When Au2Sb (space group Fm-3m, no. 225) is calculated with DFT-PBEsol, the formation enthalpy is 0.1 eV/atom.
We ran WC on ZrVN (space group P3m1, no. 156) and found that its formation enthalpy is -1.1 eV/atom.
When MoAs2 (space group Cmc21, no. 36) is calculated with DFT (LDA) (remark: doubtful: it includes the strain energy of another functional's geometry), the formation enthalpy is -0.3 eV/atom.
We ran DFT-HSE06 on Y3Ag2In (space group P4/mmm, no. 123) (remark: doubtful: it includes the strain energy of another functional's geometry) and found that its formation enthalpy is -0.4 eV/atom.
When RbAlO2 (space group I-42d, no. 122) is calculated with SCAN (remark: doubtful: it includes the strain energy of another functional's geometry), the formation enthalpy is -2.9 eV/atom.
We ran DFT-PBEsol on TaNb (space group Fd-3m, no. 227) and found that its formation enthalpy is 0.0 eV/atom.
We ran DFT-PBEsol on TiVC (space group Pmn21, no. 31) and found that its formation enthalpy is -0.6 eV/atom.
We ran DFT-PBEsol on AgTeF6 (space group Fm-3m, no. 225) and found that its formation enthalpy is -1.8 eV/atom.
We ran RPA@r2SCAN on TaRh2B4 (space group Immm, no. 71) and found that its formation enthalpy is -0.5 eV/atom.
When Cd4MgSe4Te (space group Imm2, no. 44) is calculated with DFT-HSE06, the formation enthalpy is -0.8 eV/atom.
When SrZnSi (space group I41md, no. 109) is calculated with PET-MAD-S 1.6 (machine-learned potential), the formation enthalpy is -0.5 eV/atom.
When ZnGa2GeO6 (space group P-3m1, no. 164) is calculated with MACE-MPA-0+D3(BJ) (machine-learned potential), the formation enthalpy is -1.8 eV/atom.